DFT results

iridium molybdenum silicide Ir2MoSi (P4/mmm, No. 123) | r2SCAN | formation energy -0.5 eV atom⁻¹
Hf3Mn2In3 (P-62m) | r2SCAN | cell volume per atom 20 A^3/atom
Ta-V-Mo compound Ta2VMo6 (C2/m, No. 12) | r2SCAN | Ta 5d electron count per atom (filled states) 3.9 | Ta 5d-band center vs. EF (occupied states) -2.36 eV | V 3d electron count per atom (filled states) 3.8 | V 3d-band center vs. EF (occupied states) -1.61 eV | Mo 4d electron count per atom (filled states) 5.2 | Mo 4d-band center vs. EF (occupied states) -2.52 eV
Hf-Ti-Mn compound HfTiMn (Imma, No. 74) | r2SCAN | lightness in the CIE L*a*b* color space 80 | color coordinate a* -4 | yellowness (b*) 6 | CIELAB chroma C* 7
MoMnAl2 (P4mm) | r2SCAN | unscreened free-carrier plasma energy ħω_p 2.55 eV | lowest bare plasma energy over all polarisations 1.78 eV | energy of the lowest-lying plasmon 19.91 eV | percentage of solar radiation absorbed by an opaque slab 45 % | VLT (10 nm film) 13 % | hyperbolic window width 0.12 eV
Fe(SeO4)Cl (P4/nmm) | r2SCAN+U | energy offset ΔE to the next same-spin valence band 0.00 eV
HgBeTe2 (Cm) | r2SCAN with spin–orbit coupling | spin-orbit-induced spin splitting in the valence band 9 meV | valence-band spin-splitting coefficient α 0.60 eV Å | magnitude of the conduction-band spin splitting 3 meV | CB spin-splitting coefficient α 0.29 eV Å
MoZnPoO6 (P21212, No. 18) | r2SCAN+rVV10 | hole DOS mass mdh 8.4 m0 | effective density of states at the valence band edge at 300 K 6.1e+20 cm^-3 | VB1–VB2 splitting 0.00 eV
Sr2Pt3Ga5 (Ibam) | r2SCAN | unscreened free-carrier plasma energy ħω_p 3.26 eV | lowest bare plasma energy over all polarisations 2.59 eV | energy of the lowest-lying plasmon 13.14 eV | −ε1/ε2 at 633 nm 0.44 | percentage of solar radiation absorbed by an opaque slab 39 % | VLT (10 nm film) 34 %
Ga3AsSe3 (Cm, No. 8) | r2SCAN+rVV10 | occupied As 4p band centre relative to the VBM -3.45 eV | Se 4p electron count per atom (filled states) 4.4 | occupied Se 4p band centre relative to the VBM -3.20 eV
Rb3HCl2 (P-3m1, No. 164) | HSE06 | theoretical energy gap 4.4 eV
YK2IO6 (Fm-3m, No. 225) | r2SCAN | EFG tensor eigenvalue Vzz for K 0.00 ×10²¹ V/m² | EFG tensor eigenvalue Vzz for Y 0.00 ×10²¹ V/m² | EFG tensor eigenvalue Vzz for I 0.00 ×10²¹ V/m² | EFG tensor eigenvalue Vzz for O 14.5 ×10²¹ V/m² | asymmetry parameter η of the O EFG tensor 0.00 | magnitude of CQ(O) 8.98 MHz
Y2Tl3SbSe6 (C2/m, No. 12) | HSE06 | theoretical Eg^dir 1.67 eV | theoretical E_gap with SO coupling 0.88 eV | theoretical direct gap Eg,dir with spin-orbit coupling included 1.53 eV
YNbFe2 (P4/mmm) | r2SCAN | partial DOS of Y 4d states at EF per eV and Y atom 0.77 | partial DOS of Nb 4d states at EF per eV and Nb atom 0.59 | partial DOS of Fe 3d states at EF per eV and Fe atom 0.75
Cs3La2PuSe6 (C2/m) | r2SCAN+rVV10 shifted to the HSE06 gap | refractive index in the long-wavelength limit 2.12 | optical permittivity ε_opt 4.49 | refractive index at a wavelength of 589 nm 2.20 | zero-frequency electronic birefringence Δn(0) 0.095 | optical birefringence at 589 nm 0.119 | lowest photon energy with direct absorption coefficient α_dir ≥ 1 μm⁻¹ 3.02 eV
Sc6OsZn5 (Cmmm) | r2SCAN | Fermi-level density of states g(EF) in the presence of SOC 0.64 per eV per atom | cohesive energy including spin-orbit coupling 3.72 eV atom⁻¹